* wurtzite aluminum nitride: DFT (PBE) E_form -1.37 eV per atom [experimental value: formation enthalpy -318 kJ/mol (hexagonal, 298 K)]
* NiSc7I12 [R-3]: r²SCAN+rVV10 E_form -1.27 eV per atom
* lead bromide iodide [Pnma, orthorhombic]: r2SCAN meta-GGA E_form -0.89 eV per atom
* nickel manganese chromium oxide (NiMnCr2O6) [R3, rhombohedral]: r2SCAN meta-GGA E_form -2.07 eV per atom
* magnesium manganese sulfide (MgMnS2) [R-3m, rhombohedral]: r2SCAN meta-GGA E_form -1.36 eV per atom
* Mn-Ni-Rh-Cu compound Mn2Ni4RhCu [I4/mmm, tetragonal]: DFT (PBE) E_form -0.07 eV per atom
* Mg-Ni compound MgNi [Pm-3m, cubic], nonmagnetic calculation: r2SCAN meta-GGA E_form -0.08 eV per atom
* vanadium chromium phosphide (VCrP) [P4/nmm, tetragonal], nonmagnetic calculation: DFT (PBE) E_form -0.62 eV per atom